Computed values

Within DFT-HSE06, Cu₃IrZn₈ in Pm3̄m, no. 221 is found to have a density of states N(E) averaged over approximately EF ± 0.4 eV of 0.321 states/eV per atom.
TaVAl6 in Cmmm (+1% biaxial strain in the (010) plane) was studied in DFT-PBEsol, where its density of states N(E) averaged over approximately EF ± 0.4 eV equals 0.261 states/eV per atom, its ΔE vs. the undeformed cell equals 3.073 meV per atom and its mean biaxial stress (tension positive) equals 3.233 GPa.